DFT results

Mo(110) with Zn in a quarter of its top layer by r²SCAN+rVV10 (remark: the added element's arrangement is assumed) => d-band centre of top-layer Mo relative to the Fermi level -0.16 eV, d-band centre of top-layer Zn relative to the Fermi level -6.75 eV